First-principles data

crystal  symmetry  method  result
barium indium oxide  Pmm2, orthorhombic  r2SCAN shifted to the HSE06 gap  refractive index along the a axis at 589 nm 2.14; refractive index along the b axis at 589 nm 2.20; refractive index for 589 nm light polarised parallel to the c-axis 2.16
PuTeBr  Cmcm, orthorhombic  r2SCAN+rVV10 shifted to the HSE06 gap  theoretical E_onset − Eg 0.40 eV; direct-transition absorption onset at α = 10 × 10⁴ cm⁻¹ 2.73 eV; direct-transition absorption coefficient α(589 nm) 0.00 per μm; η_max of an ideal 0.5 μm thick solar cell (direct transitions only) 11.7 %
UTcNi2  P4/mmm, tetragonal  r2SCAN  N(EF) with SOC 1.01 per eV per atom
ameghinite (NaB3O3(OH)4)  -  r2SCAN  single-crystal elastic constant C11 95.7 GPa; single-crystal elastic constant C12 27.3 GPa; single-crystal elastic constant C13 9.7 GPa; single-crystal elastic constant C22 101 GPa; single-crystal elastic constant C23 20.3 GPa; single-crystal elastic constant C33 44.4 GPa
SrSc2Ir9  R-3m  r2SCAN  mean atomic volume 17.1 A^3/atom
Zr2NiCu  Pm, monoclinic  r2SCAN  maximum ρλ over the transport axes 20.8 ×10⁻¹⁶ Ω m²; spin polarisation of the current -9 %
Ra2CeUO6  Fm-3m, cubic  r2SCAN+U  mean Ra Bader volume 28.6 Å³; mean Ce Bader volume 17.1 Å³; mean U Bader volume 14.9 Å³; mean O Bader volume 15.6 Å³
Y2MnC2  Pnma, orthorhombic  r2SCAN  DOS(EF) 0.25 per eV per atom
LaMg3Ni  P2_1/m, monoclinic  r2SCAN  ratio of absorption cross-section to particle volume for a small sphere suspended in water at wavelengths of 400 to 700 nm 17 μm²/μm³; ratio of absorption cross-section to particle volume for a small sphere suspended in water at wavelengths of 700 to 1350 nm 4.2 μm²/μm³
Y4RuAl  C2/c, monoclinic  r2SCAN  ratio of absorption cross-section to particle volume for a small sphere suspended in water at wavelengths of 400 to 700 nm 18 μm²/μm³; ratio of absorption cross-section to particle volume for a small sphere suspended in water at wavelengths of 700 to 1350 nm 6.6 μm²/μm³
La5YIn3  P63/mcm  r2SCAN  main component Vzz of the EFG tensor at Y -3.12 ×10²¹ V/m²; Y quadrupolar asymmetry parameter ηQ 0.00; main component Vzz of the EFG tensor at In 1.18 ×10²¹ V/m²; In quadrupolar asymmetry parameter ηQ 0.12; magnitude of e²qQ/h at the In site 22.0 MHz; highest nuclear quadrupole resonance frequency of indium 3.66 MHz
Fr2CaBr2Cl2  I4/mmm, tetragonal  r2SCAN+rVV10  4p orbital population per Br atom (occupied states) 5.8; centroid of the occupied Br 4p PDOS (E_VBM = 0) -0.38 eV; 3p orbital population per Cl atom (occupied states) 5.8; centroid of the occupied Cl 3p PDOS (E_VBM = 0) -1.55 eV
CsTl2Pb  P2_1/m, monoclinic  r2SCAN  mean atomic volume 38.7 A^3/atom
MgGaAs  C2, monoclinic  r2SCAN  main component Vzz of the EFG tensor at Mg 1.24 ×10²¹ V/m²; Mg quadrupolar asymmetry parameter ηQ 0.81; magnitude of e²qQ/h at the Mg site 5.96 MHz; highest nuclear quadrupole resonance frequency of magnesium 1.63 MHz; main component Vzz of the EFG tensor at Ga -12.2 ×10²¹ V/m²; Ga quadrupolar asymmetry parameter ηQ 0.61
CrRuPt2  P4/mmm, tetragonal  r2SCAN  Drude plasma frequency 5.67 eV; square root of the mean-square Fermi velocity 4.17 ×10⁵ m/s; product of resistivity and mean free path 7.09 ×10⁻¹⁶ Ω m²; smallest principal plasma frequency 5.51 eV; largest principal plasma frequency 5.97 eV; product of bulk resistivity and mean free path (ρ0λ) along the optimal axis 6.41 ×10⁻¹⁶ Ω m²
Ba2LaS3  P-3m1, trigonal  r2SCAN+rVV10  5p orbital population per Ba atom (occupied states) 6.0; band center ε_5p − EF of occupied Ba states -14.10 eV; 5d orbital population per La atom (occupied states) 2.0; 4f orbital population per La atom (occupied states) 0.2; band center ε_4f − EF of occupied La states -3.31 eV; 3p orbital population per S atom (occupied states) 5.1
La2PdPtZn4  Amm2, orthorhombic  r2SCAN  mean La Bader volume 21.9 Å³; mean Pd Bader volume 21.7 Å³; mean Pt Bader volume 24.5 Å³; mean Zn Bader volume 17.3 Å³
C13H13N3O2  P2_1, monoclinic  r2SCAN+rVV10  mean net atomic charge of C from Bader analysis 0.17 e; mean net atomic charge of H from Bader analysis 0.09 e; mean net atomic charge of O from Bader analysis -0.53 e; mean net atomic charge of N from Bader analysis -0.76 e
MgGeWO6  P-31c, trigonal  r2SCAN  main component Vzz of the EFG tensor at Mg 0.099 ×10²¹ V/m²; Mg quadrupolar asymmetry parameter ηQ 0.00; magnitude of e²qQ/h at the Mg site 0.478 MHz; highest nuclear quadrupole resonance frequency of magnesium 0.143 MHz; main component Vzz of the EFG tensor at Ge 0.129 ×10²¹ V/m²; Ge quadrupolar asymmetry parameter ηQ 0.00
La2AlSn8  P4/mmm, tetragonal  r2SCAN  N(EF) with SOC 0.53 per eV per atom
GaSiSe  R-3m, rhombohedral  r2SCAN+rVV10  mean net atomic charge of Ga from Bader analysis 0.77 e; mean net atomic charge of Si from Bader analysis -0.03 e; mean net atomic charge of Se from Bader analysis -0.74 e
ZrPdZnAl  F-43m, cubic  r2SCAN  DOS(EF) 0.32 per eV per atom
SrTi2Nb2O6  P4/mmm, tetragonal  r2SCAN+U  mean Sr Bader volume 16.5 Å³; mean Ti Bader volume 8.1 Å³; mean Nb Bader volume 13.9 Å³; mean O Bader volume 12.3 Å³
K3LaSc2Te6  C2/m  r2SCAN+rVV10  magnitude of e²qQ/h at the Sc site 0.607 MHz; highest nuclear quadrupole resonance frequency of scandium 0.122 MHz
Ba3BiP  Pnma  r2SCAN+rVV10  conduction-band effective mass 0.24 mₑ
Eu2Mo2O7  R-3m, rhombohedral  r2SCAN+U  maximum ρλ over the transport axes 146 ×10⁻¹⁶ Ω m²; spin polarisation of the current 100 %
ordered Mg7Hf0.5Zr0.5  Pm, monoclinic  r2SCAN  magnitude of e²qQ/h at the Zr site 8.37 MHz; highest nuclear quadrupole resonance frequency of zirconium 2.22 MHz
Y3Ga5ZrO14  P321, trigonal  r2SCAN  conduction-band effective mass 0.44 mₑ
Hf2Co3Si4  Cmce, orthorhombic  r2SCAN  perceptual lightness L* 72; a* 1; CIELAB b* 1; C* (CIELAB color) 1
NiGaF6  R-3, rhombohedral  r2SCAN+U  hole effective mass mh* in the (001) plane 6.5 mₑ; c-axis hole mass mh,c 3.9 mₑ
LiAgMgBr4  Imma, orthorhombic  r2SCAN with spin–orbit coupling  spin-orbit-induced spin splitting in the valence band 0.00 meV; linear spin-splitting coefficient for holes 0.00 eV Å; conduction band spin-splitting energy 0.00 meV; SOC-induced spin-splitting parameter α (conduction band) 0.00 eV Å
Rb6CaBr8  R-3  r2SCAN+rVV10 shifted to the HSE06 gap  direct-transition absorption onset at α = 1 × 10⁴ cm⁻¹ 5.42 eV; theoretical E_onset − Eg 0.03 eV; direct-transition absorption onset at α = 10 × 10⁴ cm⁻¹ 6.21 eV; direct-transition absorption coefficient α(589 nm) 0.00 per μm; η_max of an ideal 0.5 μm thick solar cell (direct transitions only) 0.0 %